Calculated properties

We ran HSE06 hybrid DFT on monoclinic La4Ti3O8S4 (No. 5) and found that its average volume per atom is 16 A^3/atom.

We ran DFT (PBEsol) on tetragonal AgPb11Sn4Te16 (No. 139) and found that its average volume per atom is 32 A^3/atom.

When tetragonal Y4Al2N (No. 139) is calculated with DFT (PBEsol), the average volume per atom is 24 A^3/atom.

When Hf2Be2Ga (P4/mbm) is calculated with r2SCAN meta-GGA, the average volume per atom is 15 A^3/atom.